First-principles data

C$_{24}$H$_{26}$N$_{4}$Ni$_{2}$O$_{16}$ (P$\bar{1}$)
functional: r2SCAN+rVV10 shifted to the HSE06 gap
refractive index at 589 nm (at 51° from a): 1.57
refractive index at 589 nm (nearly perpendicular to the ab plane): 1.85
refractive index at 589 nm (at 32° from b): 1.94

Ga2 Se1 Te2 (Imm2)
functional: r2SCAN+rVV10 shifted to the HSE06 gap
refractive index at 589 nm (along a): 3.42
refractive index at 589 nm (along b): 3.34
refractive index at 589 nm (along c): 3.26

Cu1 F7 Fe1 Ra1 (C2)
functional: r2SCAN+U shifted to the HSE06 gap
refractive index at 589 nm (along b): 1.56
refractive index at 589 nm (at 16° from c): 1.56
refractive index at 589 nm (at 12° from a): 1.58

Ac1 Ce1 I1 N2 (P2$_{1}$/m)
functional: r2SCAN+rVV10 shifted to the HSE06 gap
refractive index at 589 nm (nearly perpendicular to the bc plane): 2.38
refractive index at 589 nm (along b): 2.60
refractive index at 589 nm (at 6° from c): 2.63

Li1 Rb1 S4 W1 (P2$_{1}$/m)
functional: r2SCAN+rVV10 shifted to the HSE06 gap
refractive index at 589 nm (at 13° from c): 2.38
refractive index at 589 nm (along b): 2.43
refractive index at 589 nm (at 31° from a): 2.52

Ca1 F6 Mg1 Zn1 (P$\bar{3}$1c)
functional: r2SCAN shifted to the HSE06 gap
refractive index at 589 nm (across c): 1.43
refractive index at 589 nm (along c): 1.42

Ag1 Cl8 Co2 Cs3 (P$\bar{3}$m1)
functional: r2SCAN+U+rVV10 shifted to the HSE06 gap
refractive index at 589 nm (across c): 1.72
refractive index at 589 nm (along c): 1.76

C$_{13}$H$_{14}$BClN$_{4}$O$_{4}$ (P$\bar{1}$)
functional: r2SCAN+rVV10 shifted to the HSE06 gap
refractive index at 589 nm (at 28° from a): 1.49
refractive index at 589 nm (at 14° from c): 1.86
refractive index at 589 nm (nearly perpendicular to the ac plane): 1.96

(HCl)(Cl2) (P-1)
functional: r2SCAN+rVV10 shifted to the HSE06 gap
refractive index at 589 nm (perpendicular to the ab plane): 1.54
refractive index at 589 nm (at 39° from a): 1.64
refractive index at 589 nm (at 34° from b): 2.19

Ca1 Ir1 O8 Ti2 (Cmmm)
functional: r2SCAN shifted to the HSE06 gap
refractive index at 589 nm (along a): 2.76
refractive index at 589 nm (along b): 4.15
refractive index at 589 nm (along c): 2.97

Ag1 B2 F8 In1 (P$\bar{3}$)
functional: r2SCAN shifted to the HSE06 gap
refractive index at 589 nm (across c): 1.50
refractive index at 589 nm (along c): 1.52

At4 Li2 Zn1 (I$\bar{4}$2m)
functional: r2SCAN shifted to the HSE06 gap+SOC
refractive index at 589 nm (across c): 2.31
refractive index at 589 nm (along c): 2.30

CH$_{14}$CoN$_{11}$O$_{7}$ (I4$_{1}$md)
functional: r2SCAN+rVV10 shifted to the HSE06 gap
refractive index at 589 nm (across c): 1.73
refractive index at 589 nm (along c): 1.92

Hg1 Ni1 O6 Os1 (P312)
functional: r2SCAN+U shifted to the HSE06 gap
refractive index at 589 nm (across c): 3.53
refractive index at 589 nm (along c): 3.84

ordered K$_{0.5}$Li$_{0.5}$YO$_{2}$ (Cmcm)
functional: r2SCAN shifted to the HSE06 gap
refractive index at 589 nm (along a): 1.86
refractive index at 589 nm (along b): 1.83
refractive index at 589 nm (along c): 1.84

Ga1 Na1 O5 U1 (C2/c)
functional: r2SCAN shifted to the HSE06 gap
refractive index at 589 nm (along b): 1.95
refractive index at 589 nm (at 3° from a): 1.96
refractive index at 589 nm (nearly perpendicular to the ab plane): 2.00